DFT results

Calculations on Cs₂GeCl₂Br₂ (I4/mmm, no. 139) with PBEsol yield a ΔHf of -1.53 eV atom⁻¹.
With PBEsol, we obtain for Ni₈V (I4/mmm, no. 139) a ΔHf of -0.14 eV atom⁻¹.
With r2SCAN, we obtain for Rb₃CsH₄Po₄ (Imm2, no. 44) a ΔHf of -0.60 eV atom⁻¹.
With HSE06, we obtain for Sc4ZrN4 (I4/m) (remark: doubtful: it includes the strain energy of another functional's geometry) a ΔHf of -1.81 eV atom⁻¹.
Calculations on AlAgPdHf (F-43m, no. 216) with GAM yield a ΔHf of -0.31 eV atom⁻¹.
Calculations on Pt10InGa (C2/m) with r2SCAN yield a ΔHf of -0.28 eV atom⁻¹.
Calculations on Pb₃SnSTe₃ (Pmm2, no. 25) with SOGGA11 yield a ΔHf of -0.41 eV atom⁻¹.
Calculations on Pd₂SrSiSb (I4mm, no. 107) with SevenNet-0 (machine-learned potential) yield a ΔHf of -0.79 eV atom⁻¹.